First-principles data

1. amorphous InGaZnO₄ cooled from the melt at 3 K/ps, In atom (bonded to 6 O; 3.60 Å from the defect) at interstitial H (charge +1; as a hydroxyl; nearest metals In at 2.5 Å, In at 2.7 Å, In at 2.7 Å, Zn at 2.7 Å and Ga at 2.7 Å): LAK on r²SCAN geometries (remark: such values missed their lab check, which had only other elements; a learned potential made the glass) quadrupole coupling constant C_Q of ¹¹⁵In 180 MHz